When the (11-20) surface of CsPt (P6_3/mmc, hexagonal) is calculated with r2SCAN, the surface energy is 0.34 J/m2.